Simulation summary

crystal; system; method; remark; result
a-InGaZnO (In:Ga:Zn = 5:1:6); "Zn atom (bonded to 5 O; 2.96 Å from the defect) at interstitial H (charge -1; as H on metal; nearest metals In at 1.9 Å, In at 1.9 Å, In at 2.8 Å, Zn at 3.0 Å and Zn at 3.2 Å)"; LAK on r²SCAN geometries; "such values missed their lab check; a learned potential made the glass; usually not the lowest form at this charge; the sign means little, as η is near 1"; quadrupole coupling C_Q of ⁶⁷Zn -10.9 MHz
amorphous In-Zn mixed oxide with a molar In-to-Zn ratio of 1:3; "Zn atom (bonded to 4 O; 3.47 Å from the defect) at interstitial H (charge -1; as H on metal; nearest metals Zn at 1.6 Å, Zn at 1.9 Å, In at 2.7 Å, Zn at 2.9 Å and Zn at 2.9 Å)"; HSE06 on r²SCAN geometries; "such values missed their lab check; a learned potential made the glass; usually not the lowest form at this charge; includes a lasting rearrangement of the glass"; quadrupole coupling C_Q of ⁶⁷Zn 23.0 MHz
a-InGaZnO (In:Ga:Zn = 1:1:2); "Zn atom (bonded to 4 O; 2.46 Å from the defect) at an O vacancy holding one H (charge +1; as H on metal; the missing O was bonded to 2 In and 2 Zn; nearest metals In at 1.9 Å, Zn at 2.5 Å, In at 2.6 Å, Zn at 3.0 Å and Zn at 3.4 Å)"; r2SCAN meta-GGA; "such values missed their lab check; a learned potential made the glass"; "quadrupole coupling C_Q of ⁶⁷Zn 27.4 MHz; field-gradient asymmetry η 0.49"
a-InGaZnO (In:Ga:Zn = 1:4:1); "Zn atom (bonded to 5 O; 3.82 Å from the defect) at an O vacancy holding two H (charge +2; as one H on metal and a hydroxyl; the missing O was bonded to 3 Ga; nearest metals Ga at 1.8 Å, Ga at 2.4 Å, Ga at 2.8 Å, Ga at 2.9 Å and Ga at 3.1 Å)"; LAK on r²SCAN geometries; "such values missed their lab check; a learned potential made the glass"; quadrupole coupling C_Q of ⁶⁷Zn -5.9 MHz
a-InGaZnO (In:Ga:Zn = 1:1:4); "Zn atom (bonded to 3 O; to 4 O without the defect; 2.38 Å from the defect) at an O vacancy holding two H (charge +2; as one H on metal and a hydroxyl; the missing O was bonded to 1 In and 3 Zn; nearest metals Zn at 1.9 Å, Zn at 2.0 Å, Zn at 2.4 Å, In at 2.6 Å and Ga at 3.1 Å)"; LAK on r²SCAN geometries; "such values missed their lab check; a learned potential made the glass"; quadrupole coupling C_Q of ⁶⁷Zn 48.0 MHz
a-InGaZnO (In:Ga:Zn = 1:3:6); Zn atom (bonded to 4 O at 1.86 to 2.46 Å), quenched sample no. 4, free of defects; r2SCAN meta-GGA; "such values missed their lab check; a learned potential made the glass"; "quadrupole coupling C_Q of ⁶⁷Zn -38.6 MHz; field-gradient asymmetry η 0.70"
a-InGaZnO (In:Ga:Zn = 1:3:2); "Zn atom (bonded to 4 O; to 5 O without the defect; 3.99 Å from the defect) at an O vacancy (charge 0; the missing O was bonded to 2 In and 1 Ga; nearest metals Ga at 1.6 Å, In at 1.7 Å, In at 2.2 Å, Zn at 2.7 Å and Ga at 2.7 Å)"; LAK on r²SCAN geometries; "such values missed their lab check; a learned potential made the glass"; quadrupole coupling C_Q of ⁶⁷Zn -23.8 MHz
amorphous Ga-Zn mixed oxide with a molar Ga-to-Zn ratio of 2:1; "Zn atom (bonded to 4 O; 3.36 Å from the defect) at interstitial H (charge +1; as a hydroxyl; nearest metals Zn at 2.3 Å, Ga at 2.4 Å, Zn at 2.6 Å, Zn at 2.8 Å and Ga at 3.1 Å)"; r2SCAN meta-GGA; "such values missed their lab check; a learned potential made the glass"; "quadrupole coupling C_Q of ⁶⁷Zn -22.6 MHz; field-gradient asymmetry η 0.35"
a-InGaZnO4 (low density, 5.24 g/cc); Zn atom (bonded to 4 O at 1.93 to 2.01 Å), quenched sample no. 8, free of defects; r2SCAN meta-GGA; "such values missed their lab check; a learned potential made the glass"; "quadrupole coupling C_Q of ⁶⁷Zn -20.7 MHz; field-gradient asymmetry η 0.46"
amorphous Ga-Zn oxide (Ga:Zn = 1:1); Zn atom (bonded to 4 O at 1.92 to 2.02 Å), defect-free, quenched sample 1; r²SCAN with semicore states; "such values missed their lab check; a learned potential made the glass"; quadrupole coupling C_Q of ⁶⁷Zn 10.9 MHz
amorphous In-Ga-Zn oxide (In:Ga:Zn = 1:2:1); Zn atom (bonded to 5 O at 1.95 to 2.21 Å), defect-free, quenched sample 2; r2SCAN meta-GGA; "such values missed their lab check; a learned potential made the glass"; "quadrupole coupling C_Q of ⁶⁷Zn -22.3 MHz; field-gradient asymmetry η 0.75"
amorphous Ga-Zn mixed oxide with a molar Ga-to-Zn ratio of 1:2; "Zn atom (bonded to 4 O; 3.58 Å from the defect) at an O vacancy holding one H (charge -1; as H on metal; the missing O was bonded to 2 Ga and 1 Zn; nearest metals Zn at 1.6 Å, Ga at 1.8 Å, Zn at 3.0 Å, Ga at 3.2 Å and Zn at 3.3 Å)"; HSE06 on r²SCAN geometries; "such values missed their lab check; a learned potential made the glass; metals trap two of the electrons, and in HSE06 such forms are almost never as stable as charge +1"; quadrupole coupling C_Q of ⁶⁷Zn 19.2 MHz